compound & symmetry & case & theory & remark & result \\
\hline
bismuth copper selenium oxide (BiCuOSe) & P4/nmm, tetragonal & N at the O position, in the growth regime where the defect forms most readily & r2SCAN with HSE06 band edges & - & defect formation enthalpy with the Fermi energy at midgap 1.87 eV \\
α-aluminium oxide & - & Hf at the Al position adjacent to F at the O position & hybrid DFT (HSE06) & some electrons of F_O–Hf_Al(-3) may be the host's own & trap level Et − Ev (−3/−2) 7.78 eV; trap depth Ec − Et (−3/−2) 0.32 eV \\